Simulation summary

Q: What does r²SCAN+rVV10 give for B0.65Si0.35Ox glass (remark: a learned potential made the glass)?
A: The density is 1.958 g/cm³, the Young's modulus is 31.007 GPa, the mean coordination of the cations is 3.347, the mean bond length is 1.473 Å and the formation energy is -2.693 eV/atom.